Relaxed structures from a DFT study of Mg on In's site at the In core of the 90° Shockley partial in InP (F-43m)

They can include metastable forms and reference structures, such as a clean host or a free molecule. Learned potentials proposed many of the starting structures, and made any amorphous part.

The defect in the dipole's cell (In287MgP288, charge +3), relaxed in r2SCAN:
576
Lattice="20.4103 -20.5032 0.021 22.9027 20.5032 -0.0398 0 0 16.707" pbc="T T T"
P 11.422 -10.679 0.013
In 21.086 -9.82 0.004
In 28.281 -9.81 0.006
P 21.137 -7.263 0.011
P 28.306 -7.261 0.011
In 16.327 -6.398 0.006
In 23.544 -6.395 0.008
In 30.704 -6.42 0.03
P 30.783 -3.858 0.013
P 37.697 -3.924 -0.005
P 16.468 -3.84 0.01
P 23.692 -3.837 0.007
In 18.914 -2.994 0.013
In 26.098 -2.958 -0.002
P 19.298 -0.451 0.023
In 21.722 0.436 -0.005
P 36.884 2.933 -0.016
P 22.058 2.981 0.002
P 15.019 3.091 0.014
In 17.4 3.905 0.017
In 24.481 3.857 -0.007
P 17.445 6.444 0.018
P 24.594 6.412 -0.003
P 31.885 6.352 0.033
In 34.308 7.241 -0.016
In 12.681 7.297 -0.004
In 19.841 7.283 0.004
In 27.017 7.252 -0.002
P 12.658 9.824 -0.002
P 19.843 9.832 0.007
P 27.052 9.814 -0.012
In 15.057 10.65 0.041
In 22.241 10.687 -0.011
In 29.472 10.661 -0.002
P 22.183 13.246 -0.021
P 29.444 13.226 -0.029
In 17.399 14.034 -0.004
In 31.867 3.773 0.108
P 15.011 13.192 0.093
In 14.543 0.581 0.235
In 33.187 -3.081 0.289
P 33.936 -0.612 0.897
In 12.016 0.638 1.479
P 36.01 -0.628 1.732
P 12.757 -3.71 1.962
P 7.128 -0.476 1.998
P 30.042 -0.496 2.008
In 4.675 0.432 2.021
In 25.367 0.443 1.999
In 40.865 0.446 2.013
P 4.399 2.982 2.048
P 11.467 3.081 2.011
In 6.738 3.937 2.015
P 20.844 16.643 2.047
In 23.229 17.505 2.03
P 22.876 20.058 2
P 17.636 -17.51 2.073
In 20.039 -16.646 2.073
P 19.917 -14.096 2.081
P 27.09 -14.039 2.076
In 15.029 -13.269 2.089
In 22.314 -13.234 2.08
P 15.037 -10.69 2.089
P 22.288 -10.682 2.087
P 29.455 -10.664 2.097
In 31.865 -9.876 2.1
In 10.22 -9.778 2.102
In 17.461 -9.826 2.094
In 24.682 -9.811 2.09
P 17.516 -7.259 2.105
P 24.721 -7.262 2.093
P 31.847 -7.346 2.101
P 10.245 -7.191 2.077
In 19.941 -6.407 2.101
In 27.119 -6.414 2.092
In 12.685 -6.282 2.058
P 5.202 -3.853 2.085
P 27.225 -3.86 2.083
P 20.093 -3.846 2.109
In 36.516 -3.139 2.098
In 7.641 -3.049 2.057
In 15.254 -2.99 2.099
In 22.518 -2.971 2.091
In 29.621 -3.035 2.097
P 22.917 -0.429 2.07
In 18.217 0.423 2.147
P 18.498 2.974 2.107
P 25.701 2.987 2.068
In 35.546 3.715 2.071
In 20.9 3.849 2.098
In 28.159 3.817 2.073
In 13.836 3.987 2.061
P 35.511 6.311 2.06
P 21.001 6.405 2.094
P 28.241 6.384 2.079
P 13.857 6.505 2.098
In 30.677 7.226 2.125
In 9.072 7.31 2.063
In 16.27 7.287 2.107
In 23.405 7.271 2.087
P 16.254 9.824 2.124
P 23.433 9.83 2.081
P 30.71 9.809 2.086
In 18.649 10.672 2.097
In 25.845 10.677 2.075
P 18.591 13.221 2.094
P 25.803 13.24 2.06
In 20.977 14.086 2.071
In 28.219 14.082 2.056
In 34.229 -6.526 2.228
P 15.822 -0.471 2.179
P 33.035 2.88 2.246
P 34.167 -3.992 2.412
In 32.348 0.415 2.647
P 12.074 -0.38 3.941
P 39.575 -0.439 4.028
In 28.817 0.425 4.041
In 37.088 0.427 3.977
P 9.054 -3.686 4.143
In 11.621 -2.943 4.098
P 3.557 -0.462 4.12
P 26.428 -0.439 4.138
In 1.137 0.433 4.122
In 7.823 0.662 4.083
P 14.91 2.984 4.146
P 36.857 2.969 4.139
P 7.94 3.142 4.131
In 39.293 3.839 4.115
In 10.36 3.939 4.103
P 10.268 6.469 4.147
P 29.503 13.288 4.141
In 24.577 14.078 4.146
P 24.438 16.639 4.126
In 19.641 17.524 4.122
P 21.236 -17.522 4.162
In 23.617 -16.645 4.159
P 16.279 -14.105 4.171
P 23.508 -14.1 4.17
In 18.695 -13.246 4.168
In 25.886 -13.221 4.171
P 11.424 -10.693 4.182
P 18.679 -10.688 4.176
P 25.856 -10.682 4.179
In 13.837 -9.786 4.173
In 21.089 -9.829 4.177
In 28.249 -9.848 4.181
P 21.14 -7.272 4.182
P 28.25 -7.316 4.184
P 13.869 -7.203 4.162
In 30.662 -6.58 4.194
In 16.316 -6.381 4.197
In 23.544 -6.402 4.18
In 9.03 -6.305 4.162
P 30.641 -4.062 4.169
P 37.707 -3.901 4.199
P 16.444 -3.814 4.218
P 23.683 -3.847 4.177
In 3.934 -3.019 4.158
In 18.906 -2.979 4.199
In 26.088 -2.985 4.169
In 14.609 0.424 4.216
In 21.765 0.434 4.19
P 29.352 2.942 4.184
P 22.08 2.981 4.178
In 17.323 3.838 4.183
In 24.502 3.851 4.161
P 31.879 6.342 4.237
P 17.409 6.393 4.194
P 24.612 6.412 4.168
In 34.31 7.223 4.154
In 12.665 7.312 4.182
In 19.812 7.251 4.181
In 27.033 7.266 4.164
P 12.644 9.841 4.185
P 19.831 9.806 4.181
P 27.077 9.836 4.159
In 15.059 10.627 4.219
In 22.228 10.672 4.17
In 29.5 10.702 4.164
P 22.176 13.23 4.158
In 17.398 14.048 4.187
P 19.323 -0.439 4.258
In 31.849 3.764 4.329
P 15.029 13.162 4.269
In 32.926 -3.117 4.491
P 32.246 -0.631 5.127
P 30.168 -0.63 5.951
P 36.127 -0.501 6.124
In 40.81 0.434 6.121
In 11.386 0.643 6.104
P 22.845 20.06 6.148
P 17.608 -17.518 6.247
In 20.018 -16.656 6.247
P 5.216 -3.855 6.236
In 29.582 -3.122 6.243
In 7.646 -3.024 6.201
P 7.137 -0.46 6.2
In 4.681 0.436 6.208
P 4.406 2.984 6.223
P 11.467 3.132 6.243
In 28.124 3.847 6.245
P 35.56 6.398 6.245
In 9.072 7.31 6.232
In 25.849 10.671 6.246
P 25.808 13.237 6.232
In 20.975 14.09 6.242
In 28.224 14.077 6.223
P 20.834 16.649 6.215
In 23.22 17.509 6.209
P 19.905 -14.103 6.26
P 27.094 -14.045 6.262
In 15.073 -13.228 6.263
In 22.304 -13.241 6.26
P 15.055 -10.661 6.259
P 22.279 -10.689 6.268
P 29.456 -10.661 6.267
In 31.861 -9.855 6.298
In 10.22 -9.798 6.27
In 17.48 -9.821 6.266
In 24.673 -9.82 6.267
P 17.534 -7.261 6.27
P 24.708 -7.272 6.272
P 31.848 -7.323 6.305
P 10.235 -7.205 6.259
In 19.956 -6.408 6.272
In 27.109 -6.442 6.276
In 12.675 -6.334 6.264
P 20.107 -3.852 6.276
P 27.189 -3.893 6.27
P 12.736 -3.732 6.279
In 22.529 -2.978 6.271
In 36.509 -3.046 6.271
In 15.247 -2.935 6.315
P 22.92 -0.437 6.28
In 18.078 0.434 6.323
In 25.336 0.457 6.256
P 18.478 2.974 6.273
P 25.681 2.998 6.261
In 20.893 3.84 6.261
In 35.642 3.839 6.27
In 6.748 3.928 6.255
In 13.902 3.926 6.26
P 21 6.399 6.267
P 28.23 6.406 6.261
P 13.849 6.458 6.26
In 30.663 7.249 6.301
In 16.258 7.273 6.284
In 23.407 7.263 6.254
P 16.249 9.813 6.306
P 23.436 9.824 6.255
P 30.702 9.824 6.261
In 18.646 10.656 6.269
P 18.596 13.204 6.266
In 34.241 -6.518 6.371
P 15.584 -0.378 6.427
P 33.222 2.938 6.426
P 34.192 -3.978 6.485
In 33.846 0.464 6.815
P 10.548 -0.498 8.177
In 29.118 0.435 8.194
In 37.364 0.403 8.158
P 21.234 -17.522 8.332
In 23.617 -16.646 8.333
P 23.518 -14.096 8.344
In 25.893 -13.192 8.345
P 13.89 -7.228 8.342
P 37.696 -3.925 8.348
P 8.866 -3.849 8.332
In 3.966 -3.023 8.331
In 11.302 -3.008 8.292
P 3.55 -0.469 8.29
P 39.755 -0.455 8.259
P 26.626 -0.431 8.268
In 1.105 0.429 8.287
In 21.725 0.437 8.347
In 8.207 0.511 8.292
P 36.884 2.933 8.338
P 7.958 3.041 8.309
P 29.388 2.973 8.312
In 39.294 3.85 8.312
In 24.483 3.858 8.347
In 10.3 3.994 8.333
P 10.267 6.507 8.323
In 34.309 7.237 8.338
In 12.68 7.295 8.349
P 27.053 9.816 8.342
In 22.242 10.688 8.343
P 22.184 13.247 8.332
P 29.442 13.229 8.324
In 17.399 14.033 8.349
In 24.588 14.088 8.321
P 24.458 16.65 8.295
In 19.641 17.493 8.311
P 16.283 -14.097 8.354
In 18.698 -13.239 8.353
P 11.421 -10.681 8.367
P 18.678 -10.681 8.358
P 25.88 -10.651 8.354
In 13.843 -9.807 8.354
In 21.088 -9.822 8.357
In 28.281 -9.81 8.359
P 21.14 -7.265 8.364
P 28.306 -7.262 8.364
In 8.959 -6.422 8.351
In 16.335 -6.406 8.359
In 23.546 -6.395 8.362
In 30.704 -6.421 8.383
P 30.782 -3.859 8.366
P 16.477 -3.844 8.363
P 23.696 -3.837 8.36
In 18.928 -2.992 8.367
In 26.101 -2.957 8.351
P 19.299 -0.448 8.375
P 22.059 2.983 8.356
P 15.019 3.104 8.369
In 17.404 3.91 8.371
P 17.446 6.448 8.372
P 24.596 6.413 8.35
P 31.884 6.351 8.386
In 19.843 7.285 8.357
In 27.019 7.253 8.351
P 12.657 9.823 8.351
P 19.844 9.834 8.36
In 15.056 10.649 8.395
In 29.474 10.659 8.351
P 15.01 13.191 8.446
In 31.867 3.773 8.462
In 33.186 -3.082 8.642
In 14.56 0.598 8.597
P 33.935 -0.612 9.25
In 12.061 0.65 9.884
P 36.01 -0.628 10.086
P 12.747 -3.713 10.337
P 17.636 -17.51 10.427
In 20.039 -16.647 10.426
P 19.917 -14.097 10.435
P 27.092 -14.047 10.427
In 15.03 -13.273 10.443
In 22.314 -13.234 10.433
P 15.039 -10.693 10.444
P 22.289 -10.683 10.441
P 29.454 -10.665 10.449
In 17.464 -9.83 10.447
In 24.682 -9.811 10.442
P 24.722 -7.262 10.447
P 10.238 -7.198 10.443
In 27.12 -6.414 10.445
In 12.678 -6.316 10.41
P 5.212 -3.854 10.436
P 27.226 -3.86 10.437
In 15.285 -2.963 10.44
In 22.524 -2.971 10.444
P 7.134 -0.476 10.364
P 30.042 -0.496 10.361
P 22.919 -0.428 10.423
In 4.672 0.431 10.377
In 25.368 0.444 10.352
In 40.864 0.446 10.366
P 4.402 2.981 10.401
P 25.701 2.988 10.422
P 11.467 3.087 10.368
In 35.546 3.714 10.425
In 28.16 3.817 10.426
In 6.744 3.927 10.367
In 13.837 3.994 10.422
P 35.51 6.31 10.414
P 21.003 6.406 10.448
P 28.241 6.384 10.433
In 9.071 7.309 10.416
In 23.407 7.272 10.441
P 23.435 9.831 10.434
P 30.707 9.808 10.441
In 25.846 10.677 10.43
P 18.591 13.221 10.447
P 25.806 13.241 10.414
In 20.978 14.086 10.424
In 28.222 14.08 10.418
P 20.844 16.643 10.399
In 23.228 17.505 10.383
P 22.876 20.058 10.352
In 31.865 -9.877 10.454
In 10.219 -9.791 10.461
P 17.52 -7.262 10.458
P 31.847 -7.347 10.454
In 19.945 -6.409 10.453
P 20.1 -3.847 10.461
In 36.515 -3.139 10.452
In 7.645 -3.037 10.461
In 29.622 -3.035 10.45
P 15.831 -0.452 10.542
In 18.232 0.428 10.505
P 18.5 2.978 10.462
In 20.903 3.852 10.452
P 13.857 6.51 10.453
In 30.676 7.224 10.479
In 16.271 7.289 10.462
P 16.254 9.826 10.477
In 18.649 10.672 10.451
In 34.229 -6.527 10.581
P 33.035 2.88 10.6
P 34.166 -3.992 10.766
In 32.348 0.415 11
P 12.07 -0.372 12.321
In 37.088 0.427 12.33
P 39.575 -0.439 12.381
In 28.817 0.426 12.394
P 21.236 -17.522 12.515
In 23.617 -16.646 12.513
P 16.279 -14.105 12.525
P 23.508 -14.101 12.523
In 18.696 -13.246 12.522
In 25.886 -13.221 12.52
P 11.424 -10.692 12.542
P 18.679 -10.688 12.531
P 25.856 -10.682 12.531
In 13.836 -9.784 12.524
In 21.089 -9.828 12.53
In 28.249 -9.848 12.534
P 21.14 -7.272 12.537
P 28.25 -7.316 12.537
P 13.868 -7.199 12.516
In 30.662 -6.58 12.548
In 16.316 -6.381 12.544
In 23.544 -6.401 12.534
In 9.03 -6.302 12.538
P 30.64 -4.062 12.524
P 23.683 -3.847 12.532
P 9.056 -3.683 12.521
In 3.936 -3.019 12.513
In 18.907 -2.979 12.547
In 26.088 -2.985 12.524
In 11.625 -2.934 12.511
P 3.556 -0.463 12.474
P 26.427 -0.439 12.492
In 1.137 0.433 12.475
In 21.769 0.434 12.545
In 7.816 0.662 12.461
P 29.353 2.942 12.537
P 14.911 2.983 12.502
P 22.081 2.982 12.532
P 36.857 2.969 12.492
P 7.94 3.142 12.488
In 17.323 3.837 12.54
In 39.293 3.839 12.469
In 10.359 3.942 12.464
In 24.502 3.851 12.515
P 17.41 6.393 12.548
P 24.613 6.412 12.521
P 10.267 6.471 12.5
In 34.31 7.224 12.51
In 12.665 7.313 12.539
In 19.812 7.251 12.535
In 27.034 7.267 12.519
P 12.644 9.842 12.539
P 19.831 9.806 12.534
P 27.077 9.836 12.513
In 22.228 10.672 12.524
In 29.5 10.703 12.523
P 22.176 13.23 12.511
P 29.504 13.289 12.501
In 17.398 14.048 12.541
In 24.577 14.078 12.501
P 24.439 16.639 12.476
In 19.641 17.524 12.475
P 37.707 -3.901 12.553
P 16.445 -3.814 12.561
P 19.329 -0.441 12.615
In 14.609 0.423 12.591
P 31.879 6.342 12.591
In 15.059 10.628 12.573
P 15.029 13.162 12.622
In 31.849 3.764 12.683
In 32.925 -3.117 12.845
P 32.246 -0.631 13.481
P 30.167 -0.63 14.304
P 36.128 -0.5 14.478
In 40.811 0.434 14.474
In 11.361 0.646 14.497
P 22.845 20.06 14.501
P 17.608 -17.518 14.6
In 20.018 -16.655 14.601
P 19.905 -14.102 14.614
P 27.092 -14.038 14.613
In 15.072 -13.224 14.616
In 22.304 -13.241 14.613
P 15.053 -10.657 14.613
P 22.279 -10.688 14.622
P 29.456 -10.659 14.621
In 10.221 -9.782 14.628
In 17.478 -9.817 14.618
In 24.673 -9.82 14.62
P 17.529 -7.257 14.622
P 24.708 -7.272 14.626
P 10.242 -7.195 14.626
In 19.952 -6.407 14.625
In 27.108 -6.442 14.63
In 12.68 -6.288 14.617
P 5.211 -3.853 14.587
P 20.101 -3.851 14.629
P 27.189 -3.893 14.624
In 29.582 -3.122 14.597
In 7.649 -3.034 14.607
In 22.524 -2.979 14.624
In 36.51 -3.045 14.624
P 7.127 -0.462 14.568
P 22.921 -0.438 14.636
In 4.681 0.436 14.564
In 25.336 0.456 14.61
P 4.403 2.984 14.577
P 18.478 2.97 14.627
P 25.682 2.998 14.615
P 11.47 3.14 14.598
In 20.891 3.839 14.615
In 28.125 3.847 14.599
In 35.642 3.84 14.624
In 6.742 3.938 14.607
In 13.902 3.927 14.618
P 20.999 6.398 14.62
P 28.231 6.406 14.614
P 35.561 6.399 14.599
P 13.851 6.459 14.615
In 9.072 7.313 14.586
In 16.259 7.274 14.638
In 23.406 7.262 14.608
P 23.435 9.823 14.608
P 30.705 9.825 14.616
In 18.647 10.657 14.622
In 25.848 10.67 14.601
P 18.596 13.204 14.619
P 25.806 13.236 14.586
In 20.975 14.09 14.596
In 28.222 14.081 14.585
P 20.835 16.649 14.567
In 23.22 17.509 14.561
In 31.861 -9.853 14.652
P 31.848 -7.322 14.659
In 34.242 -6.517 14.725
P 12.74 -3.716 14.658
In 15.219 -2.959 14.656
In 18.076 0.429 14.678
In 30.664 7.252 14.656
P 16.249 9.813 14.66
P 34.193 -3.977 14.839
P 15.593 -0.397 14.784
P 33.222 2.938 14.78
In 33.846 0.464 15.169
P 10.493 -0.527 16.521
In 29.117 0.435 16.548
In 37.365 0.403 16.512
P 3.546 -0.47 16.645
P 39.756 -0.455 16.613
P 26.626 -0.431 16.622
In 1.105 0.428 16.641
In 8.214 0.543 16.646
P 24.453 16.649 16.649
P 21.233 -17.522 16.685
In 23.616 -16.645 16.687
P 16.283 -14.094 16.707
P 23.518 -14.095 16.698
In 18.698 -13.236 16.706
In 25.892 -13.189 16.699
P 18.676 -10.678 16.711
P 25.879 -10.649 16.708
In 13.841 -9.794 16.707
P 13.885 -7.221 16.694
In 8.948 -6.372 16.705
P 8.904 -3.822 16.689
In 3.963 -3.026 16.684
Mg 11.316 -2.983 16.651
P 29.388 2.973 16.665
P 7.949 3.066 16.663
In 39.295 3.852 16.665
In 10.299 3.999 16.686
P 10.268 6.513 16.677
In 24.586 14.087 16.674
In 19.643 17.493 16.664
